r²SCAN with HSE06 band edges run on YF3 [P63/m, #176], Tm incorporated on the Y sublattice (TmY), growth conditions giving the lowest defect formation energy finished: energy of defect formation with the Fermi level at the gap centre = 0.20 eV
HSE06 run on Tl2SeO3 [C2/m, #12] finished: calculated electronic band gap of a single layer = 4.30 eV
r²SCAN run on NbNiP2 [Pnma, #62], (100) surface plane, P-terminated, with P and NbNi beneath finished: displacement of surface phosphorus atoms away from the middle of the slab = -0.28 Å
r²SCAN+rVV10 run on C24H24Cl6Cu2N4O8 [P-1, #2], (001) surface plane, terminated by H (out of CuO2H3), with C, N, H (out of CH), C (out of CCl), N, CH, C, C, C (out of CCl) and H beneath, from the bulk band edges finished: VBM depth below vacuum = 5.4 eV
r²SCAN+rVV10 run on CuGaTeSe [Cc, #9], (110) surface plane, Te-terminated, with Ga beneath, from the bulk band edges finished: VBM depth below vacuum = 4.9 eV
r²SCAN run on Pt8Al21 [I41/a, #88], (110) surface plane, terminated by Al (out of 3 Al), with Al, PtAl and Al beneath finished: work function φ = 4.3 eV
r²SCAN with HSE06 band edges run on Y4Al2O9 [P21/c], Al vacancy, site 4e at 0.09 0.68 0.38 finished: ε(0/-) − E_v = 2.25 eV, E_c − ε(0/-) = 3.88 eV, ε(-/2-) − E_v = 2.52 eV, E_c − ε(-/2-) = 3.61 eV, ε(2-/3-) − E_v = 2.76 eV, E_c − ε(2-/3-) = 3.37 eV
r²SCAN with HSE06 band edges run on CuAlTeSe [Cc, #9], Fe incorporated on the Cu sublattice (FeCu), growth conditions giving the lowest defect formation energy finished: formation energy at the VBM for charge state +2 = 0.19 eV, formation energy at the VBM for charge state +1 = -0.01 eV, formation energy at the VBM for charge state 0 = 0.91 eV, formation energy at the VBM for charge state -1 = 3.56 eV, formation energy at the VBM for charge state -2 = 5.93 eV
HSE06 run on La3CoAlS7 [P63, #173], (10-10) surface plane, terminated by a half-occupied layer of Co, with S beneath, from the bulk band edges finished: EA = 3.5 eV
HSE06 run on Al2Se3 [Cc, #9], Se interstitial (Se_i) finished: ε(2+/0) − E_v = 0.42 eV, E_c − ε(2+/0) = 2.55 eV, ε(0/2-) − E_v = 2.45 eV, E_c − ε(0/2-) = 0.52 eV
r²SCAN run on GdPtSb [F-43m, #216], (100) surface plane, Pt-terminated, with GdSb beneath, from the bulk band edges finished: VBM depth below vacuum = 4.2 eV
HSE06 run on baddeleyite (ZrO2), Y–Ca defect pair (YZr–CaZr) (remark: the host may rearrange around Ca_Zr–Y_Zr(0); the host may rearrange around Ca_Zr–Y_Zr(-1)) finished: ε(0/-) − E_v = 0.89 eV, E_c − ε(0/-) = 4.32 eV
HSE06 run on Mo0.743W0.257Se2 [R3m], random alloy finished: energy of the lowest conduction band near the k-point (0.33, 0.33, 0.25) above the valence-band top = 1.54 eV
HSE06 run on ilmenite-type ZnGeO3, F incorporated on the O sublattice (FO) finished: ε(+/0) − E_v = 4.40 eV, E_c − ε(+/0) = 0.02 eV
r²SCAN+rVV10 run on CrTa2Te6 [C2/m, #12] finished: energy per unit area required to peel a layer from the bulk = 23.1 meV/Å², E_exf per atom = 94 meV atom⁻¹, monolayer DOS at E_F = 0.33 per eV per atom, Φ_monolayer = 4.85 eV, vertical distance between the top and bottom atoms of a layer = 3.92 Å
r²SCAN run on In0.938V0.062N [P63mc, #186], substitutionally disordered alloy finished: atomic volume = 15 Å³ per atom